Computed values

formula & space group & method & energy of formation [eV per atom] & experimental value \\
\hline
Ba$_6$Si$_2$Sb & No. 71 & r2SCAN & -0.61 & - \\
Ti8NiBi2 & C2/m & r2SCAN & -0.14 & - \\
beta-palladium(II) chloride & - & r²SCAN+rVV10 & -0.71 & PdCl2 (phase not stated): formation enthalpy -198.7 kJ/mol (298 K) \\
Ca$_2$CrNi$_3$P$_4$ & No. 115 & r2SCAN & -0.86 & - \\
C$_{14}$H$_9$Fe$_2$O$_7$PS$_2$ & No. 2 & r²SCAN+rVV10 & -0.40 & - \\
LiBa3TcO6 & C2/c & r2SCAN & -2.50 & - \\
Ba$_2$Pt$_5$B$_4$ & No. 12 & r2SCAN & -0.60 & - \\
C4H14Br2N2NiO6 & P21/c & r²SCAN+U+rVV10 & -0.76 & - \\
RuCuZnAl & No. 47 & r2SCAN & -0.36 & - \\
Sr$_2$InSn & No. 225 & r2SCAN & -0.60 & - \\
KRhAs$_2$O$_7$ & No. 2 & r2SCAN & -1.38 & - \\
Sr2Bi4Ti5O18 & P1 & r2SCAN & -2.69 & - \\
Ba2MgTe3O12 & R-3m & r2SCAN & -1.84 & - \\
Fe$_5$Si$_3$ & No. 55 & r2SCAN & -0.15 & Fe5Si3 (P63/mcm): formation enthalpy -244.8 kJ/mol \\
TbWB4 & Pbam & r2SCAN & -0.65 & - \\
Nb$_2$UCsO$_8$ & P$\bar{3}$m1, no. 164 & r²SCAN+U & -3.00 & - \\
TaCrIr$_2$ & No. 139 & r2SCAN & -0.50 & - \\
C$_{12}$H$_{10}$Br$_6$CuN$_2$O$_2$ & No. 14 & r²SCAN+rVV10 & -0.13 & - \\
VMn$_3$P$_4$ & No. 6 & r2SCAN & -0.64 & - \\
BaCu$_4$As$_2$ & No. 65 & r2SCAN & -0.43 & - \\
ScPd6Pb & P4/mmm & r2SCAN & -0.60 & - \\
ordered Mg$_3$In$_{0.8}$Al$_{0.2}$ & No. 123 & r2SCAN & -0.08 & - \\
CaPdGe & P-6m2 & r2SCAN & -0.77 & - \\
FeCuZn2 & R-3m & r2SCAN & 0.00 & - \\
WPd$_6$Al & No. 123 & r2SCAN & -0.30 & - \\
C$_9$H$_{15}$NO$_7$S & No. 1 & r²SCAN+rVV10 & -0.46 & - \\
CaTiBi3 & Pbcm & r²SCAN+rVV10 & -0.48 & - \\
C$_6$H$_6$CuIN$_2$O & No. 14 & r²SCAN+rVV10 & -0.19 & - \\
Fr$_2$PdSe$_2$ & No. 71 & r²SCAN+rVV10 & -1.01 & - \\
BaPd$_4$Ag$_2$ & No. 139 & r2SCAN & -0.24 & - \\
Sc$_8$C$_2$O & No. 12 & r2SCAN & -0.85 & - \\
ordered LaBr$_{0.5}$Cl$_{2.5}$ & No. 6 & r²SCAN+rVV10 & -2.77 & - \\